At the DFT-r2SCAN level, MnRhPdIn (I-4m2) shows a mean Bader charge on manganese atoms of 0.84 e, a mean Bader charge on rhodium atoms of -0.78 e, a mean Bader charge on palladium atoms of -0.66 e and a mean Bader charge on indium atoms of 0.60 e.